compound & symmetry & case & method & cohesive stress at a rigid separation of 1.4 Å [GPa] & cohesive stress at a rigid separation of 1.9 Å [GPa] & cohesive stress at a rigid separation of 2.6 Å [GPa] & cohesive stress at a rigid separation of 3.6 Å [GPa] \\
\hline
Al₃Ir & P6₃/mmc & cleavage on the (01-12) plane, Na₃As structure, interlayer spacing of 0.89 Å at the cut, mixed Ir/Al termination on both faces & DFT (r2SCAN) & 12.2 & 5.92 & 2.32 & 0.80 \\